HSEsol predicts that the (1 0 1) surface of BaSr₂Sc₂O₆ (No. 139) (film thickness 12.0 Å) has a calculated lowest direct bandgap of 3.898 eV. rSCAN predicts that the (100) surface of SrAg2Te2 (I4/mmm) (8.4 Å film) has a calculated lowest direct bandgap of 0.800 eV. HSE06 predicts that the (10-11) surface of Li2SrAg2P2 (R-3m) (3.7 Å film) has a calculated lowest direct bandgap of 0.640 eV. mBEEF predicts that CsAcS₂ (No. 160) has a calculated lowest direct bandgap of 3.586 eV.